Simulation summary

r2SCAN+rVV10 gives Ba4RhCuZn2 (P-6m2) a nearest neighbours (Cu–Zn) of 2.58 Å, a nearest neighbours (Rh–Zn) of 2.58 Å, a nearest neighbours (Ba–Rh) of 3.31 Å and a nearest neighbours (Ba–Zn) of 3.31 Å. r²SCAN predicts that Sr3Ni2Sn4 (C2/m) has a mean Bader charge (Sr) of 1.34 e, a mean Bader charge (Ni) of -0.60 e and a mean Bader charge (Sn) of -0.71 e. r²SCAN gives hexagonal AuSrP (P-6m2) a volume of 23.1 Å³/atom. r2SCAN+rVV10 predicts that Sr2AlSbTe5 (Cmc21) has an energy above hull of 20 meV/atom, a cohesive energy of 3.63 eV/atom, a density of 5.37 g/cm³ and a formation energy with spin-orbit coupling of -1.074 eV/atom. r²SCAN gives orthorhombic ordered ScPd2Ge0.5Si0.5 (Amm2) an elastic constant (C44) of 77.9 GPa, an elastic constant (C55) of 51.4 GPa and an elastic constant (C66) of 78.3 GPa. r²SCAN gives tetragonal PtYLa (P4/nmm) a unscreened plasma energy of free electrons of 4.17 eV, a least unscreened plasma energy over polarisations of 3.61 eV, a lowest plasmon of 12.24 eV, a plasmonic quality −ε1/ε2 at 633 nm of 0.20, a sunlight absorbed by an opaque piece of 45 % and a daylight through a 10 nm film of 32 %. r²SCAN predicts that monoclinic ordered NbW2.5Mo2.5 (C2/m) has a colour CIELAB (L*) of 80, a colour CIELAB (a*) of 2, a colour CIELAB (b*) of 0.00 and a colour CIELAB (C*) of 2. r2SCAN+rVV10 gives rhombohedral InGe6Te8 (R-3) a mean Bader charge (In) of 0.90 e, a mean Bader charge (Ge) of 0.34 e and a mean Bader charge (Te) of -0.37 e. r²SCAN gives orthorhombic CsTeF5 (Pnma) a field gradient Vzz (Cs) of 2.96 ×10²¹ V/m², a field gradient's asymmetry (Cs) of 0.26, a quadrupole coupling size (Cs) of 0.246 MHz, a highest NQR line (Cs) of 0.052 MHz, a field gradient Vzz (Te) of -38.2 ×10²¹ V/m² and a field gradient's asymmetry (Te) of 0.02. r²SCAN gives orthorhombic ScY2Ge2 (Immm) a volume of 23.2 Å³/atom. r²SCAN gives rhombohedral FeCr3Mo2 (R-3m) a net magnetic moment of 0.00 μB/atom. r2SCAN+U predicts that Rb3PuO4(OH)2·3H2O (C2/c) has a volume of 12.4 Å³/atom. HSE predicts that tetragonal NbAmCu2Ba2O8 (P4/mmm) has a calculated band gap of 1.41 eV. r²SCAN gives orthorhombic RuNi3Ge2 (Pmc21) a mean Bader charge (Ni) of -0.04 e, a mean Bader charge (Ru) of -0.18 e and a mean Bader charge (Ge) of 0.15 e. r²SCAN predicts that TlSrF3 (R3c) has a distance to the next valence band of 0.00 eV. r²SCAN gives orthorhombic Rh3MnV2 (Cmmm) a nearest neighbours (V–Rh) of 2.62 Å and a nearest neighbours (Mn–Rh) of 2.64 Å. r²SCAN predicts that orthorhombic AgHBr (Fmmm) has a r2SCAN gap without the coupling of 2.34 eV. r²SCAN predicts that CaLaNi2Ge4 (Amm2) has a quadrupole coupling size (La) of 23.3 MHz and a highest NQR line (La) of 4.52 MHz. r²SCAN predicts that triclinic Ti3La2O9 (P-1) has an electrons per atom (filled shells, La 5d) of 1.1, a band centre from the valence band top (filled shells, La 5d) of -2.29 eV, an electrons per atom (filled shells, La 4f) of 0.2, a band centre from the valence band top (filled shells, La 4f) of -1.30 eV, an electrons per atom (filled shells, Ti 3d) of 2.0 and a band centre from the valence band top (filled shells, Ti 3d) of -2.75 eV. r²SCAN gives orthorhombic Rh2LaSi (Cmcm) a reflectance (450 nm) of 51 %, a reflectance (550 nm) of 51 %, a reflectance (633 nm) of 52 % and a reflectance (650 nm) of 53 %. r²SCAN predicts that tetragonal Zn5NbHf4 (P4/mmm) has a mean Bader charge (Hf) of 1.10 e, a mean Bader charge (Nb) of 0.51 e and a mean Bader charge (Zn) of -0.98 e. HSE gives alluaudite NaMnFe2P3O12 a calculated band gap of 2.61 eV. r²SCAN predicts that tetragonal AuPtNbTa (P4mm) has an electrons per atom (filled shells, Ta 5d) of 3.9, a band centre from the Fermi level (filled shells, Ta 5d) of -2.94 eV, an electrons per atom (filled shells, Nb 4d) of 4.3, a band centre from the Fermi level (filled shells, Nb 4d) of -2.54 eV, an electrons per atom (filled shells, Pt 5d) of 8.9 and a band centre from the Fermi level (filled shells, Pt 5d) of -4.02 eV. r²SCAN predicts that orthorhombic RbIO2F2 (Pca21) has a distance to the next valence band of 0.00 eV.